First-principles data

* LaCl3(10-10), reaction La* + 3 Cl* + 3 CH3OH(g) → La vacancy + La(OCH3)3(g) + 3 HCl(g) at a top La atom (originally bonded to 8 Cl), 1.96 nm^2 surface supercell: r2SCAN+rVV10 (remark: this method missed its lab check on which materials etch) overall reaction energy, normalised to the number of atoms removed 6.76 eV
* SrF2(111), reaction Sr* + 2 F* + 2 Hdmae(g) → Sr vacancy + Sr(dmae)2(g) + 2 HF(g) (dmae = 2-dimethylaminoethoxide) at a top Sr atom (originally bonded to 7 F), 1.29 nm^2 surface supercell: rev-vdW-DF2//r2SCAN+rVV10 (remark: r2SCAN+rVV10 missed its lab check on which materials etch) overall reaction energy, normalised to the number of atoms removed 6.86 eV